{"formula": "CaPtGa", "sg": "Pnma, #62", "xc": "DFT (r2SCAN)", "resistivity times mean free path along worst axis [×10⁻¹⁶ Ω m²]": 24.3}
{"formula": "ZrPd₈Sn₂", "sg": "C2/m, #12", "xc": "DFT (r2SCAN)", "interband ε2 (0.5 eV)": 94, "interband ε2 (0.75 eV)": 62, "interband ε2 (1 eV)": 40, "interband ε2 (1.25 eV)": 24, "interband ε2 (1.5 eV)": 20, "interband ε2 (2 eV)": 23}
{"formula": "Sc₄N₂Se₃", "sg": "C2/m, #12", "xc": "DFT (r2SCAN)", "electron effective mass [m_e]": 1.00}
{"formula": "OsSeS", "sg": "P21/c", "xc": "DFT (r2SCAN)", "energy above hull [meV/atom]": 31, "cohesive energy [eV/atom]": 4.89, "density [g/cm³]": 9.79, "formation energy with spin-orbit coupling [eV/atom]": -0.342}